Simulation summary

PBE0-D3(BJ)//ωB97X-D3(BJ) run on gas-phase DEA pathway of CF3CH2CHF2 with CF3CH2⁻ as the ionic fragment and CHF2 as the neutral fragment, parent molecule: 1,1,1,3,3-pentafluoropropane (remark: not checked against measurements) finished: thermodynamic energy threshold E_thr at 0 K = 2.56 eV
optB88-vdW//r2SCAN+rVV10 run on bare TiN(100) surface, MoO2Cl2 adsorbed on a full inhibitor layer of benzenethiol (bound by PhSH → C6H5S* + ½ H2; 2.8 per nm²), less one molecule per cell,, 1.78 nm² supercell (remark: not checked against measurements; its electronic state is in doubt) finished: molecular adsorption energy, E(surface + molecule) − E(surface) − E(molecule) = -3.72 eV
r2SCAN run on rocksalt tantalum carbide, B_C defect (remark: not checked against measurements) finished: isotropic elastic dipole (positive for lattice expansion) = 3.7 eV
ωB97M-V/SMD//B3LYP-D4 with 12 explicit outer waters plus a DLPNO-CCSD(T) correction found without them run on the aqueous equilibrium [SnCl(OH)3(H2O)2] + Cl⁻ + H⁺ ⇌ [SnCl2(OH)2(H2O)2] + H2O (remark: not checked against measurements, and ωB97M-V/SMD's mean absolute error on binding constants is 1.8 log units) finished: log K at 25 °C = 1.8
PBEsol run on antipolar Pbca-ZrO2 with 6.25% of the host cations replaced by gadolinium and 1.56% of the oxygen sites left vacant to compensate, coherent with the (111) plane of the polar phase at +2% biaxial strain, in its own most stable orientation, one SQS supercell (Zr30Gd2O63) (remark: not checked against measurements) finished: ΔE vs. polar Pca21 film = -3.7 meV per formula unit
scalar-relativistic PBE0 run on As + Cs system (two neutral atoms in free space), lowest-lying state found, classical elastic scattering, repulsive part of the interaction, vs. relative kinetic energy (remark: not checked against measurements) finished: diffusion cross section at 100 eV = 5.26 Å², diffusion cross section at 300 eV = 3.22 Å², diffusion cross section at 1000 eV = 1.76 Å², diffusion cross section at 3000 eV = 0.917 Å²
HSE06 ΔSCF on r2SCAN+rVV10 geometries run on hydroxylated monoclinic ZrO2(-111), with 4.5 bridging OH per nm², surface Zr atom (bonded to 6 O, and to O of the adsorbate; 1.8 Å below the adsorbate-free surface's top heavy atom) beside intact adsorbed MoO2Cl2, coverage 0.75 per nm² (remark: its lab check passed, but had no case like this; a bond of the surface opens; less sure for a transition metal in a compound) finished: binding energy offset of the zirconium 3d5/2 photoemission peak from the substrate's own peak = 0.14 eV
r2SCAN run on oxygen vacancy near the a-SiO2/a-InGaZnO4 interface (model 2), in the amorphous SiO2, 1.8 Å away from interface 2 (remark: one site in one model; shallow levels aren't counted) finished: Fermi-level-independent charge state in the band gap of amorphous InGaZnO4 = 2 e
harmonic transition-state theory on rev-vdW-DF2 run on reaction Al(CH3)3* → Al(CH3)2* + CH3* on Al-terminated θ-CuAl2(001) precovered with 15.7 Al per nm², surface cell area 1.46 nm² (remark: this method missed its lab check on clean surfaces' barriers; the surface itself rearranges; an adsorbed state may be short-lived) finished: log10 of the forward rate constant in s⁻¹ at 200 °C = 12.9, log10 of the forward rate constant in s⁻¹ at 300 °C = 12.9, log10 of the forward rate constant in s⁻¹ at 400 °C = 12.9
HSE06 run on wurtzite Zn0.67Mg0.33O with Li on 8.33% of the cation sites and compensating vacancies on 4.17% of the O sites, cell and ions relaxed to zero stress, one Zn28Mg16Li4O46 SQS cell, single ferroelectric domain (remark: the same calculation in r2SCAN+rVV10 missed its lab check) finished: piezoelectric strain constant d33 = 14.3 pm/V, piezoelectric strain constant d31 = -6.2 pm/V, piezoelectric strain constant d15 = -9.1 pm/V, thin-film piezoelectric coefficient d33,f along c, substrate-clamped = 7.98 pm/V
a mean-field microkinetic model on r2SCAN+rVV10//rev-vdW-DF2 (worse than guessing on published processes) run on thermal ALD of CoSi on Co/Si-terminated CoSi(100) from Co(Me-amd)2, then Si2Cl6, then H2, doses: 10 Pa for 2 s then 100 Pa for 10 s then 100 Pa for 10 s, with 5 s purges, Me-amd: N,N'-dimethylacetamidinate (remark: this model missed its lab check; growth from the precursor alone may be false; the precursor already loosens a ligand as it lands; the model has no sink for the precursor's carbon, so any that stays limits growth; the precursor may be bound too weakly, as this method favours another spin; the slab's lower magnetic state isn't used; self-limited growth, off the film's composition, with solid C favoured; not yet steady) finished: net Co loading per cycle at T = 100 °C = 0.35 atoms/nm², net Si loading per cycle at T = 100 °C = 0.012 atoms/nm²
HSE06 on r2SCAN geometries run on hexagonal silicon nitride (P6_3/m), β-Si3N4 structure, uniaxial compression along [2-1-10], all other stress components relaxed (remark: the structure may change to another form before the highest stress; on a coarse k-mesh that may miss the band edges) finished: energy gap E_g at the strain of maximum r2SCAN stress = 2.36 eV
HSE06 ΔSCF on r2SCAN geometries run on baddeleyite-type hafnia, nearest-neighbor N_O–H_i pair, charge 0, on the O site with 3 Hf at 2.04 to 2.14 Å, atom: Hf with 6 O at 2.07 to 2.21 Å, 1 N at 2.11 Å and 1 H at 2.37 Å, 2.1 Å from the defect (remark: such values missed their lab check, which had only other elements; the frozen core may make Hf's shifts 10 to 20% too large) finished: Hf 4f XPS chemical shift relative to the defect-free host = -0.21 eV
ωB97M-V/SMD//B3LYP-D4 run on In–O bond cleavage in In(OH)2(H2O)-OIn(OH)2(H2O) (a cluster model of In2O3) by Cl⁻ in aqueous solution, extra explicit waters: 3, etchant: 1 M, path: new group binds to the metal first (remark: this method missed its lab check; includes the metal's uptake of water; the metal may hold too few waters; forms with a further bridge, which can be much lower, were left out) finished: relative Gibbs energy of the pre-reactive complex (25 °C, separated reactants as zero) = -28.0 kJ mol⁻¹, G(TS1) − G(separated reactants) for In–Cl formation at 25 °C = -18.8 kJ mol⁻¹, G_rel of the intermediate after coordination of a new non-water ligand to the metal and before bond cleavage (25 °C, reference: separated reactants) = -50.8 kJ mol⁻¹, ΔG of TS2 vs. separated reactants (In–O cleavage, 25 °C) = -2.9 kJ mol⁻¹, relative free energy of the product complex (PC) at 25 °C, with the sum of the isolated reactants set to zero = -10.2 kJ mol⁻¹
r2SCAN-D4//ωB97X-D3(BJ) run on gas-phase dissociative electron attachment e⁻ + Rh(Me-amd)(CO) → Rh(CO) + Me-amd⁻, Me-amd: N,N'-dimethylacetamidinato (remark: not checked against measurements) finished: thermodynamic energy threshold E_thr at 0 K = 1.68 eV
transition-state theory on r2SCAN+rVV10 run on bare Cu(111), reaction [C4H10N]* + Hf(NMe2)4 → NMe2* + [C4H10N]Hf(NMe2)3 (Hf(NMe2)4 = tetrakis(dimethylamido)hafnium) at a full inhibitor layer of butylamine (bound by BuNH2 → C4H10N* + ½ H2; 6.1 per nm²), 1.48 nm² cell, gas at 10 Pa (remark: not checked against measurements; a surface atom is drawn up, over an unknown barrier; an inhibitor lifts off the surface, over an unknown barrier; from a constrained structure, not a true saddle; includes a rearrangement of the surface; the final products' energy is unknown; the top may be a constrained point on the way into the layer; with estimated vibrations) finished: lg(r_net / s⁻¹) per site, competing pathways excluded, T = 150 °C = -41.3, lg(r_net / s⁻¹) per site, competing pathways excluded, T = 250 °C = -34.4, lg(r_net / s⁻¹) per site, competing pathways excluded, T = 350 °C = -29.7